Simulation summary

| Crystal | Symmetry | Theory | Volume [Å³/atom] |
|---|---|---|---|
| Ba8HfTi7O24 (barium hafnium titanium oxide) | No. 107 | DFT (r2SCAN) | 13.1 |